Calculated properties

With r²SCAN+rVV10, we obtain for a free-standing (112) slab of tetragonal (P42/nmc) HfO₂ with 8 cation layers (indexing cell: 3.6 × 3.6 × 5.2 Å, surface substitution: O → 2 F, count on each face: 1 per 36 Å² cell) (remark: not checked against measurements; it may have no barrier to the lower form; only metastable) a ⟨q_Bader⟩ of cations in cation layer 1 (surface layer = 1, average of both faces) of 2.67 e, a ⟨q_Bader⟩ of cations in cation layer 2 (surface layer = 1, average of both faces) of 2.65 e, a ⟨q_Bader⟩ of cations in cation layer 3 (surface layer = 1, average of both faces) of 2.68 e and a ⟨q_Bader⟩ of cations in cation layer 4 (surface layer = 1, average of both faces) of 2.66 e.
Calculations on a free-standing (011) film of 8 cation layers cut from monoclinic (P21/c) ZrO2 (with 1 HF taken up on each face per 38 Å² cell) with r²SCAN+rVV10 (remark: not checked against measurements) yield a ⟨q_Bader⟩ of cations in cation layer 1 (surface layer = 1, average of both faces) of 2.68 e, a ⟨q_Bader⟩ of cations in cation layer 2 (surface layer = 1, average of both faces) of 2.67 e, a ⟨q_Bader⟩ of cations in cation layer 3 (surface layer = 1, average of both faces) of 2.68 e and a ⟨q_Bader⟩ of cations in cation layer 4 (surface layer = 1, average of both faces) of 2.67 e.